{"formula": "triclinic Na4MgZnSi2O8", "sg": "No. 1", "xc": "DFT-r2SCAN", "ΔH_mix relative to Na2MgSiO4 (Pc) and Na2ZnSiO4 (Pc) [meV/atom]": -0.153}